First-principles data

Within HSE06, NpLaLi2F8 [I-4, No. 82] is found to have a calculated band gap of 4.08 eV.
Within HSE06, UFeBr6 [C2/m, No. 12] is found to have a calculated band gap of 2.88 eV.
Within HSE06, Rb2IrCl2F4 [C2/m] is found to have a calculated band gap of 2.22 eV.
ordered LaAs0.8P0.2 [Immm, No. 71] was studied in r²SCAN+rVV10, where its calculated band gap equals 0.00 eV.
Within HSE06, PrKS2 [R-3m, No. 166] (remark: 4f levels left out) is found to have a calculated band gap of 3.12 eV.
Within HSE06, C8H11FN6O7 [Cc, No. 9] is found to have a calculated band gap of 3.54 eV.
Ir2Fe [I4_1/amd, No. 141] was studied in r2SCAN, where its calculated band gap equals 0.00 eV.
Within HSE06, Li3Sr2NbN4 [Pnnm] is found to have a calculated band gap of 3.14 eV.
SrMgPt2Sn [I-4m2] was studied in r2SCAN, where its calculated band gap equals 0.00 eV.
Within HSE06, Ti2RhSr3O9 [P-3m1, No. 164] is found to have a calculated band gap of 0.47 eV.
Within HSE06, Na(C2H5O2N)(NO3) (glycine sodium nitrate) [Cc, No. 9] is found to have a calculated band gap of 5.38 eV.
Within r2SCAN, Sc6Si2AsSe3 [C2/m, No. 12] is found to have a calculated band gap of 0.00 eV.
Within r²SCAN+rVV10, C24H22CuN4O4 [P-1] is found to have a calculated band gap of 1.47 eV.
Within HSE06, C14H11NO2 [P-1] is found to have a calculated band gap of 3.43 eV.
AuBi5Na2O11 [P4/mbm, No. 127] was studied in HSE06, where its calculated band gap equals 1.97 eV.
Within HSE06, Pu4Al4O11 [Pm, No. 6] is found to have a calculated band gap of 1.21 eV.
BaTi2P2O [P4/mmm] was studied in r2SCAN, where its calculated band gap equals 0.00 eV.
ScAgS2 [R-3m, No. 166] was studied in HSE06, where its calculated band gap equals 2.46 eV.
Within HSE06, RuZnLaSrO6 [Pc, No. 7] is found to have a calculated band gap of 2.76 eV.
Na5FrP2 [Immm, No. 71] was studied in HSE06, where its calculated band gap equals 0.50 eV.
Within HSE06, La4Ga2O9 [P21/c] is found to have a calculated band gap of 5.33 eV.
SnCsBO3 [P2_13, No. 198] was studied in HSE06, where its calculated band gap equals 4.38 eV.
Within r2SCAN, Sr3UO2(TeO3)4 [C2/c] is found to have a calculated band gap of 2.22 eV.
Within HSE06, CePm2SmN4 [P2/m] (remark: 4f levels left out) is found to have a calculated band gap of 0.00 eV.